Simulation summary

non-crystalline InGaZnO4, In atom (with a share of the trapped electrons; neighbours O at 2.24, 2.32, 2.33 and 2.45 Å; nearest metal Ga at 3.06 Å; 3.96 Å from the defect) at an O vacancy holding one H (charge -1; as H on metal; the missing O was bonded to 2 In and 1 Ga; nearest metals Ga at 2.1 Å, Ga at 2.3 Å, In at 2.6 Å, In at 2.8 Å and In at 3.5 Å) | HSE06 ΔSCF on r2SCAN geometries (remark: not checked against measurements; a learned potential made the glass; it may ionize in a larger cell; metals trap two of the electrons, and in HSE06 such forms are almost never as stable as charge +1; without the cell's charged background, about 0.2 eV higher per unit of positive charge) | In 3d XPS binding energy shift vs. the mean over In atoms in the defect-free film: -1.22 eV